r²SCAN gives Ti3Ru2Ir (I4/mmm) (+1.2% biaxial strain in the (001) plane) an ε_⊥ (normal to the (001) plane) of -0.999 %.